Ni segregated at the Σ5 (210)[001] symmetric tilt grain boundary in fcc Al, most stable interstitial site, one solute atom per 0.89 nm² by r2SCAN meta-GGA (remark: this method missed its lab check; may depend on the cell's size) -> E_seg vs. substitutional solute in bulk Al (E_seg < 0: segregation favored) -0.99 eV